| crystal | space group | theory | electrical resistivity at 300 K [μΩ·cm] | lab value |
|---|---|---|---|---|
| rocksalt SnAs | Fm-3m | r2SCAN | 9.4 | resistivity 50 μΩ cm (298 K) |
| NbNiB | Cmcm | r2SCAN | 27.6 | - |
| Ni5Be3H | P4/mmm | r2SCAN | 7.1 | - |
| CaRh2P2 | I4/mmm | r2SCAN | 63.3 | - |
| ScGaAl2 | P4/mmm | r2SCAN | 7.8 | - |
| Rh3Sb | Pm-3m | PBEsol | 19.2 | - |
| Lu2PI2 | P-3m1 | r2SCAN | 34.2 | - |
| MgIr4Al3 | Im-3m | r2SCAN | 1.6 | - |
| Rh2IrZnAl2 | P4/mmm | r2SCAN | 3.1 | - |
| SrGa4 | I4/mmm | PBEsol | 18.1 | - |
| LaTiSi3 | P63/mmc | r2SCAN | 24.3 | - |
| LiMg3In2 | P4/mmm | PBEsol | 7.4 | - |